Calculated properties

- trigonal lithium hexafluorohafnate (P-31m): HSE06@PBE computed band gap 10.0 eV
- Si4GeSn3 (Pmm2): DFT (PBE) computed band gap 0.0 eV
- Pb2SeSO6, sheet: HSEsol computed band gap 4.8 eV
- cubic europium(II) telluride (Fm-3m), (001)-oriented surface, slab thickness = 6.4 Å: DFT-LDA computed band gap 0.0 eV [expt.: bulk EuTe (Fm-3m): band gap = 2.0 eV (4f-5d, optical spectroscopy)]